DFT results

ZrGe2 (Cmcm), (021) surface; r2SCAN meta-GGA; O adsorption energy (r2SCAN) -1.007 eV